First-principles data

PBEsol predicts that wurtzite Al0.67Sc0.33N in which Si replaces 4.17% of the cations and C replaces 4.17% of the anions (zero stress, single Al30Sc16Si2C2N46 SQS, lowest-energy unconstrained switching path found, 48 f.u. reversed) (remark: not checked against measurements) has a barrier height for polarization switching of 61.9 meV per formula unit.

r2SCAN ΔSCF on r2SCAN+rVV10 geometries gives a C atom (bonded to 2 H, C and Ga; C-C 1.53 Å, C-Ga 2.00 Å) of intact adsorbed GaEt3 on pristine (-111) facet of m-ZrO2 (adsorbed at a surface density of 0.75 × 10¹⁴ per cm²) (remark: not checked against measurements) a ΔBE(C 1s) relative to C bonded to 2 H, C and Ga in gaseous GaEt3 of -0.92 eV, an initial-state contribution to the C 1s core-level shift relative to C bonded to 2 H, C and Ga in gas-phase GaEt3 of 0.29 eV and a final-state (screening) part of the C 1s shift (relative to C bonded to 2 H, C and Ga in gaseous GaEt3) of -1.21 eV.

HSE06 predicts that a Ca_Al center in Al7BN8 (Cm, No. 8) (ordered-alloy cell, site 4b, N coordination number 4, mean interatomic distance to these N atoms 1.90 Å) (remark: this charge state isn't settled) has a nearest-neighbour distance dNN of Ca (neighbour: N), charge +3 of 2.14 Å, a Δr(Ca) from the lattice site, q = +3 of 1.05 Å, a nearest-neighbour distance dNN of Ca (neighbour: N), charge +2 of 2.16 Å, a Δr(Ca) from the lattice site, q = +2 of 0.90 Å, a nearest-neighbour distance dNN of Ca (neighbour: N), charge -1 of 2.15 Å and a Δr(Ca) from the lattice site, q = -1 of 0.06 Å.

PBEsol on rescaled r2SCAN geometries gives Br at a vacancy trap on the Ta sublattice of TaN (P-6m2, No. 187) (Br with 6 N and 7 Ta neighbors, incl. vacancy formation, μ_Br from HBr with H2 released, μ_Ta from pure Ta) (remark: not checked against measurements) a solution energy E_sol excluding zero-point energy of 7.89 eV and a solution energy including r2SCAN zero-point energy of 7.90 eV.

r2SCAN+rVV10 predicts that the reaction H2S(g) → SH* + H* (dissociative adsorption) at the two atoms of one dimer (bare As and bare As) on clean c(4×4)β-reconstructed AlAs(001) surface (centre dimer within its dimer block, A = 1.28 nm²) has a S–As interatomic distance for the new bond in the product structure of 2.36 Å and a H–As interatomic distance for the new bond in the product structure of 1.51 Å.

optB88-vdW//rev-vdW-DF2 gives the SiHCl3* → SiHCl2* + Cl* step on Si-terminated Mo3Si(110) at a PF3 precoverage of 3.7 nm⁻² (slab cell with a surface area of 1.35 nm²) (remark: the same calculation in rev-vdW-DF2 missed its lab check on clean surfaces' barriers; a lower path, on which other bonds change too, may exist) an Ea from the adsorbed reactant of 0.72 eV and a reverse activation barrier from the separately adsorbed products of 0.94 eV.

r2SCAN gives a Ca_Li center in ferroelectric TaLiO3 (remark: this charge state isn't settled) a nearest-neighbour distance dNN of Ca (neighbour: O), charge 0 of 2.17 Å and a Δr(Ca) from the lattice site, q = 0 of 0.23 Å.

RPBE//rev-vdW-DF2 gives the splitting of surface-bound CHCCHCC into surface-bound CCCHCC and H on the Al/Co-terminated (110) face of CoAl already carrying 5.5 AlCl adsorbates per square nanometer (slab cell with a surface area of 0.91 nm²) (remark: not checked against measurements; an adsorbed state may be short-lived) a ΔE_rxn (species adsorbed separately) of -0.35 eV.

LAK on r2SCAN geometries predicts that an H atom (neighbours Ga at 1.52 Å (which has 3 O); nearest O at 2.38 and 2.56 Å) at interstitial H (charge -1; as H on metal; nearest metals Ga at 1.5 Å, Ga at 2.8 Å, Ga at 3.0 Å, Ga at 3.3 Å and In at 3.4 Å) in indium gallium oxide (amorphous, 1 In per 2 Ga) (remark: such values missed their lab check, which had only other elements; a learned potential made the glass; usually not the lowest form at this charge) has a C_Q (e²qQ/h) of ²H of 0.092 MHz and an asymmetry ηQ of the quadrupole coupling tensor of 0.01.

rev-vdW-DF2//r2SCAN+rVV10 gives the reaction O(surface) + F2(g) → 2 F(surface) + 1/2 O2(g) on fluorinated anatase TiO2(101) with 5.2 terminal and 5.2 bridge-bonded F/nm², after 2:1 F-for-O substitution at 3.4 O/nm² (1.16 nm² slab cell) (remark: not checked against measurements; a rebuilt layer, which a real surface needn't reach) a ΔEr averaged over coverage from 0 to this value of -3.69 eV.

optB88-vdW//rev-vdW-DF2 gives the reaction SiC(CH3)(NCH3)2* → Me-amd* + Si* on Co(0001) (Me-amd: N,N'-dimethylacetamidinate) (remark: not checked against measurements) a ΔE_rxn (species adsorbed separately) of -0.99 eV.

r2SCAN on HSE06 geometries predicts that the Zn_Al-Y_Al associate in alpha-Al2O3 (R-3c, No. 167) (charge +2, spin 3/2, about C1 symmetry, nucleus: O with 2 Al at 1.89 to 1.90 Å, 1 Zn at 2.05 Å and 1 Y at 2.12 Å, 2.61 Å from the atom with the most spin) (remark: the ground state is unsure; in a test radical the isotropic part was over 25% off the all-electron value) has a Fermi contact hyperfine coupling a_iso of ¹⁷O of -20.9 MHz and an anisotropic ¹⁷O hyperfine coupling constant b (A∥ = a + 2b) of -11.0 MHz.

HISS predicts that an O vacancy with 2 N in place of 2 O beside it near the interface of amorphous HfO2 on monolayer MoS2 (1.1 angstroms inside the HfO2 (amorphous) from interface 1) (remark: one site in one model; involves a charge at which two N have bonded as N2 or its anion; the defect moves or rebonds away from this site; includes a wider rearrangement of the stack; the same calculation in HSE06 missed its lab check) has a thermodynamic charge transition level ε(+6/+4) relative to the valence band maximum of monolayer MoS2 of 1.56 eV, a thermodynamic charge transition level ε(+4/+3) relative to the valence band maximum of monolayer MoS2 of 2.01 eV and a thermodynamic charge transition level ε(+3/0) relative to the valence band maximum of monolayer MoS2 of 2.08 eV.

PBE0-D3(BJ) on r2SCAN+rVV10 geometries predicts that the reaction Ca-O + H2 → Ca-H + H-O of one molecule with one Ca-O bond in a-CaMgSi2O6 (at one 2.24 Å bond picked for a low transition state, with the attacked Ca bonded to 5 O, and the leaving O to 1 Si, 1 Mg and 1 Ca at angles of 99° and 107° to the bond) (remark: the same calculation in r2SCAN+rVV10 missed its lab check on reaction energies; a learned potential made the glass; other bonds change too; the search is unsure in glasses with a metal; the attacked bond doesn't fully break) has an energy of the product minus that of the free molecule plus the empty glass of 0.66 eV.

BEEF-vdW + harmonic transition-state theory on rescaled rev-vdW-DF2 geometries and vibrations gives H out-diffusion at Si-terminated ZrSi2(021) (axes c < a < b, 1.6 H atoms/nm², from its most stable site up to 2.58 Å deep to that on the surface, no tunneling) (remark: not checked against measurements; almost no barrier, so only a formal rate) a base-10 logarithm of the rate constant in s⁻¹ at 200 °C of 13.0, a base-10 logarithm of the rate constant in s⁻¹ at 300 °C of 13.0 and a base-10 logarithm of the rate constant in s⁻¹ at 400 °C of 13.0.

rev-vdW-DF2 predicts that the SiH2CH3/NiSi(111) adsorption system (Ni/Si-terminated, 5.2 CH3/nm² preadsorbed) (slab cell with a surface area of 1.16 nm²) has a net Bader charge of the adsorbate of -0.01 e, an adsorption-induced work function shift Δφ of -0.16 eV and an ω_max of the adsorbate (harmonic) of 3038 cm⁻¹.

r2SCAN with semicore states gives a Zn atom (bonded to 4 O at 1.96 to 2.00 Å) (the higher in coupling of 2 such) in indium zinc oxide (amorphous, 1 In per 1 Zn) (defect-free, melt-quenched sample 6) (remark: such values missed their lab check; a learned potential made the glass) a ⁶⁷Zn quadrupolar coupling constant C_Q of 21.9 MHz.

r2SCAN gives β-Ga2O3 (space group C2/m) doped with 1.6×10²¹ cm⁻³ As (4.17% substitution on the Ga sublattice) (uncharged dopants in a regular array, each next to 6 oxygen atoms, r2SCAN lattice as before doping, mirror-only site symmetry, SOC ignored) (remark: not checked against measurements; another form is close in energy, and other methods may prefer it; the conduction band edge is ill-defined) a doping-induced energy shift of the bottom level of the split CB edge manifold of -1.615 eV, a spectral weight of the lowest level of the split conduction band edge of 26 %, an energy shift on doping of the second-lowest component of the split conduction band minimum of 0.399 eV and a spectral weight of the second-lowest level of the split conduction band edge of 72 %.

PBEsol predicts that a kink in the step along [1-10] on the (110) surface of Rh (Fm-3m) (unreconstructed, from the vicinal (10 11 -2) surface with kinks 10.7 Å apart and terraces 9.9 Å wide, mean over the Rh atoms with 9 neighbours within 3.20 Å) has an atomic shift from the bulk-truncated position perpendicular to the vicinal plane (positive toward the vacuum) of -0.05 Å, an average relative bond-length change Δd/d_bulk of -1.2 % and a centre of the occupied d band (εd − EF) of -2.67 eV.

r2SCAN+rVV10 predicts that a loss peak (mostly the O-H stretch of weakly hydrogen-bonded OH bonded to two Hf) in the infrared difference spectrum (after less before, reacting groups only, field normal to the surface, 20 cm-1 line width) of the step O-H* + (O)2HfCl2* → (O)3HfCl* + HCl (earlier: HfCl4 binds at O-H and loses Cl as HCl, then the grafted group loses Cl as HCl to another O-H; one surface proton had also moved) on hydroxylated monoclinic HfO2(001), with 7.6 bridging OH per nm² (1.1 nm² cell) (remark: not checked against measurements; the product may have lower forms) has an IR intensity loss per cell (equivalent single line of the same peak height) of 35 km/mol.

harmonic transition-state theory on optB88-vdW//rev-vdW-DF2 predicts that the reaction Ru(hfac)2(CO)2* → Ru(CF3C(O)CC(CF3)O)(hfac)(CO)2* + H* on Ru(0001) precovered with 5.0 O per nm² (1.59 nm² cell, hfac: hexafluoroacetylacetonate) (remark: the same calculation in rev-vdW-DF2 missed its lab check on clean surfaces' barriers; the barrier may be too high, as the path starts above the reactants' lowest state; any barrier to entering the layer is left out; may be too fast, as any rise to the separated fragments isn't counted) has a log10 of the unblocked reaction probability per gas-surface encounter at 300 °C (no blocking by the layer) of 0.0.

PBEsol gives the N_B-Mg_B associate in h-BN (P63/mmc, No. 194) (at the measured lattice, charge +1, C1 symmetry, atom: the defect's N, with 3 N as neighbours) an Einstein wavenumber ν̃_E in the stiffest direction with the remaining atoms held fixed of 1181 cm⁻¹.

rev-vdW-DF2 predicts that the band of the Si-H stretch of SiH bonded to Ge and two Si (one mode per cell) beside the reacting site before the step GeH4(g) → GeH3* + H* (at two bonded surface atoms (bare Ge and bare Ge)) on H/Si(110) (H-capped everywhere but the reacting site) (1.3 nm² per periodic cell) (remark: not checked against measurements) has an absolute IR intensity A per cell (E-field perpendicular to the surface) of 10 km/mol.

LAK with a full core hole on r2SCAN geometries predicts that an O atom (neighbours Ga at 1.80 Å (which has 4 O), In at 2.17 Å (5 O), In at 2.29 Å (5 O)) in amorphous InGaZnO4 of low density (4.75 g/cm³) (defect-free, quenched sample 6, 1 eV broadening, energy scale calibrated to ZnO's measured peak) (remark: not checked against measurements; a learned potential made the glass) has an O K-edge XAS peak cross-section (1st of 4 peaks) of 0.97 Mb, an O K-edge absorption cross section at the 2nd of 4 peaks of 0.57 Mb, a σ_abs at the 3rd of 4 O K-edge peaks of 0.73 Mb and a photoabsorption cross-section σ at O K-edge peak 4 of 4 of 0.40 Mb.